Calculated properties

When the anation of [Ru(H2O)6]³⁺ by NCS⁻ in aqueous medium to yield [Ru(NCS)(H2O)5]²⁺ and H2O (ligand, in any protonation state: thiocyanate) is calculated with r²SCAN-D4/SMD//B3LYP-D4 with 12 explicit outer waters (remark: the same calculation in ωB97M-V/SMD missed its lab check; the method's mean absolute error on like measurements is 1.9 log units), the log₁₀ K_bind (25 °C) is 7.0.
When the ligand substitution [In(H2O)6]³⁺ + C3H6NO3⁻ → [In(C3H6NO3)(H2O)4]²⁺ + 2 H2O in water (ligand, in any protonation state: L-serinate) is calculated with PBE0-D3(BJ)/SMD//B3LYP-D4 with no outer waters (remark: the same calculation in ωB97M-V/SMD missed its lab check; the method's mean absolute error on like measurements is 8.8 log units), the log₁₀ K_bind (25 °C) is 20.2.
We ran PBE0-D3(BJ)/SMD//B3LYP-D4 with no outer waters on the reaction [In(H2O)6]³⁺ + C4H4O5²⁻ ⇌ [In(C4H4O5)(H2O)3]⁺ + 3 H2O in aqueous solution (ligand, in any protonation state: L-malate) (remark: the same calculation in ωB97M-V/SMD missed its lab check; the method's mean absolute error on like measurements is 8.8 log units) and found that its log₁₀ K_bind (25 °C) is 19.6.
When the reaction of [Ga(H2O)6]³⁺ with NH2OH in water to yield [Ga(NH2OH)(H2O)5]³⁺ and H2O (ligand, in any protonation state: hydroxylamine) is calculated with r²SCAN-D4/SMD//B3LYP-D4 with no outer waters (remark: the same calculation in ωB97M-V/SMD missed its lab check; the method's mean absolute error on like measurements is 8.8 log units), the log₁₀ K_bind (25 °C) is 6.4.
When the aqueous equilibrium [Mn(H2O)6]²⁺ + C3H4N2 ⇌ [Mn(C3H4N2)(H2O)5]²⁺ + H2O (ligand, in any protonation state: pyrazole) is calculated with r²SCAN-D4/SMD//B3LYP-D4 with 12 explicit outer waters (remark: the same calculation in ωB97M-V/SMD missed its lab check; the method's mean absolute error on like measurements is 1.9 log units), the log₁₀ K_bind (25 °C) is 2.8.
We ran ωB97M-V/C-PCM//B3LYP-D4 with no outer waters on the aqueous equilibrium [Ru(H2O)6]³⁺ + C9H6NO⁻ ⇌ [Ru(C9H6NO)(H2O)4]²⁺ + 2 H2O (ligand, in any protonation state: 8-hydroxyquinolinate) (remark: the same calculation in ωB97M-V/SMD missed its lab check) and found that its log₁₀ K_bind (25 °C) is 46.5.
We ran PBE0-D3(BJ)/SMD//B3LYP-D4 with 12 explicit outer waters on the reaction of [Sr(H2O)9]²⁺ with C3H2O4²⁻ in water to give [Sr(C3H2O4)(H2O)6] and 3 H2O (ligand, in any protonation state: malonate) (remark: the same calculation in ωB97M-V/SMD missed its lab check; the method's mean absolute error on like measurements is 2.2 log units) and found that its log₁₀ K_bind (25 °C) is 3.0.
We ran PBE0-D3(BJ)/SMD//B3LYP-D4 with 12 explicit outer waters on the reaction of [In(H2O)6]³⁺ with N2H4 in water to yield [In(N2H5)(OH)(H2O)4]³⁺ and H2O (ligand, in any protonation state: hydrazine) (remark: the same calculation in ωB97M-V/SMD missed its lab check; the method's mean absolute error on like measurements is 2.2 log units) and found that its log₁₀ K_bind (25 °C) is 1.8.
When the reaction of [Zn(H2O)6]²⁺ with C2H6O7P2²⁻ in water to give [Zn(C2H6O7P2)(H2O)4] and 2 H2O (ligand, in any protonation state: 1-hydroxyethane-1,1-diphosphonate) is calculated with LC-ωPBE-D3(BJ)/SMD//B3LYP-D4 with no outer waters (remark: the same calculation in ωB97M-V/SMD missed its lab check; the method's mean absolute error on like measurements is 8.8 log units), the log₁₀ K_bind (25 °C) is 12.9.
We ran r²SCAN-D4/SMD//B3LYP-D4 with 12 explicit outer waters on [Pb(H2O)6]^2+ + NH2OH <=> [Pb(NH2OH)(H2O)5]^2+ + H2O (aqueous) (ligand, in any protonation state: hydroxylamine) (remark: the same calculation in ωB97M-V/SMD missed its lab check; the method's mean absolute error on like measurements is 1.9 log units) and found that its log₁₀ K_bind (25 °C) is 3.8.
We ran DLPNO-CCSD(T)/CBS//B3LYP-D4 plus ωB97M-V/SMD solvation with no outer waters on the binding of F⁻ to [InF(H2O)5]²⁺ in aqueous solution to form [InF2(H2O)4]⁺ and H2O (remark: the same calculation in ωB97M-V/SMD missed its lab check; the method's mean absolute error on like measurements is 9.5 log units; a structure keeps a stray imaginary mode) and found that its log₁₀ K_bind (25 °C) is 20.1.
When the reaction [Co(CH2N5)(H2O)5]⁺ + CH2N5⁻ ⇌ [Co(CH2N5)2(H2O)4] + H2O in water (ligand, in any protonation state: 5-aminotetrazolate) is calculated with LC-ωPBE-D3(BJ)/SMD//B3LYP-D4 with no outer waters (remark: the same calculation in ωB97M-V/SMD missed its lab check; the method's mean absolute error on like measurements is 8.8 log units), the log₁₀ K_bind (25 °C) is 5.5.
We ran DLPNO-CCSD(T)/CBS//B3LYP-D4 plus ωB97M-V/SMD solvation with no outer waters on the aqueous equilibrium [In(H2O)6]³⁺ + C2H6O2 ⇌ [In(C2H6O2)(H2O)5]³⁺ + H2O (ligand, in any protonation state: ethylene glycol) (remark: the same calculation in ωB97M-V/SMD missed its lab check; the method's mean absolute error on like measurements is 9.5 log units) and found that its log₁₀ K_bind (25 °C) is -0.6.
When the reaction of [Fe(NH3)5(H2O)]³⁺ with NH3 in water to yield [Fe(NH3)6]³⁺ and H2O is calculated with PBE0-D3(BJ)/SMD//B3LYP-D4 with 12 explicit outer waters (remark: the same calculation in ωB97M-V/SMD missed its lab check; the method's mean absolute error on like measurements is 2.2 log units), the log₁₀ K_bind (25 °C) is 3.5.
When the reaction [SnCl2(H2O)2] + Cl⁻ ⇌ [SnCl3]⁻ + 2 H2O in aqueous solution is calculated with r²SCAN-D4/SMD//B3LYP-D4 with no outer waters (remark: the same calculation in ωB97M-V/SMD missed its lab check; the method's mean absolute error on like measurements is 8.8 log units), the log₁₀ K_bind (25 °C) is 9.9.
We ran DLPNO-CCSD(T)/CBS//B3LYP-D4 plus ωB97M-V/SMD solvation with no outer waters on the aqueous equilibrium [Zn(H2O)6]²⁺ + HO2⁻ ⇌ [Zn(HO2)(H2O)5]⁺ + H2O (ligand, in any protonation state: peroxide) (remark: the same calculation in ωB97M-V/SMD missed its lab check; the method's mean absolute error on like measurements is 9.5 log units) and found that its log₁₀ K_bind (25 °C) is 10.6.
We ran DLPNO-CCSD(T)/CBS//B3LYP-D4 plus ωB97M-V/SMD solvation with no outer waters on the formation of [Cu(CH4N2O)(H2O)2]⁺ from [Cu(H2O)4]⁺ and CH4N2O in water with loss of 2 H2O (ligand, in any protonation state: urea) (remark: the same calculation in ωB97M-V/SMD missed its lab check; the method's mean absolute error on like measurements is 9.5 log units) and found that its log₁₀ K_bind (25 °C) is 3.2.
We ran ωB97M-V/C-PCM//B3LYP-D4 with no outer waters on the binding of F⁻ to [CoF3(H2O)3] in water to give [CoF4(H2O)2]⁻ and H2O (remark: the same calculation in ωB97M-V/SMD missed its lab check) and found that its log₁₀ K_bind (25 °C) is 13.3.
When the reaction of [Cu(H2O)6]²⁺ with HPO4²⁻ in water to give [Cu(HPO4)(H2O)4] and 2 H2O (ligand, in any protonation state: phosphate) is calculated with PBE0-D3(BJ)/SMD//B3LYP-D4 with 12 explicit outer waters (remark: the same calculation in ωB97M-V/SMD missed its lab check; the method's mean absolute error on like measurements is 2.2 log units), the log₁₀ K_bind (25 °C) is 9.2.
We ran PBE0-D3(BJ)/SMD//B3LYP-D4 with no outer waters on the aqueous equilibrium [Zn(H2O)6]²⁺ + C6H4O2²⁻ ⇌ [Zn(C6H4O2)(H2O)4] + 2 H2O (ligand, in any protonation state: catecholate) (remark: the same calculation in ωB97M-V/SMD missed its lab check; the method's mean absolute error on like measurements is 8.8 log units) and found that its log₁₀ K_bind (25 °C) is 23.8.
We ran ωB97M-V/C-PCM//B3LYP-D4 with no outer waters on aqueous complex formation ([Ca(H2O)9]^2+ + HO2^- = [Ca(HO2)(H2O)6]^+ + 3 H2O) (ligand, in any protonation state: peroxide) (remark: the same calculation in ωB97M-V/SMD missed its lab check) and found that its log₁₀ K_bind (25 °C) is 13.2.
When the reaction of [Ga(C2H7NO)(H2O)4]³⁺ with C2H7NO in water to yield [Ga(C2H7NO)(C2H8NO)(OH)(H2O)2]³⁺ and H2O (ligand, in any protonation state: ethanolamine) is calculated with r²SCAN-D4/SMD//B3LYP-D4 with no outer waters (remark: the same calculation in ωB97M-V/SMD missed its lab check; the method's mean absolute error on like measurements is 8.8 log units), the log₁₀ K_bind (25 °C) is 10.0.
When aqueous complex formation ([Cu(H2O)6]^2+ + CN^- = [Cu(CN)(H2O)4]^+ + 2 H2O) (ligand, in any protonation state: cyanide) is calculated with PBE0-D3(BJ)/SMD//B3LYP-D4 with 12 explicit outer waters (remark: the same calculation in ωB97M-V/SMD missed its lab check; the method's mean absolute error on like measurements is 2.2 log units), the log₁₀ K_bind (25 °C) is 13.2.
When the aqueous equilibrium [Ni(C2H4NO2)(H2O)4]⁺ + C2H4NO2⁻ ⇌ [Ni(C2H4NO2)2(H2O)2] + 2 H2O (ligand, in any protonation state: glycinate) is calculated with ωB97M-V/C-PCM//B3LYP-D4 with no outer waters (remark: the same calculation in ωB97M-V/SMD missed its lab check), the log₁₀ K_bind (25 °C) is 14.0.